First-principles data

According to r2SCAN+rVV10, a single Bi adatom on Pt(111) (remark: this method missed its lab check on metal adatoms; the program warned about an electronic state) has an atomic adsorption energy with respect to the isolated atom (negative means binding) of -4.617 eV.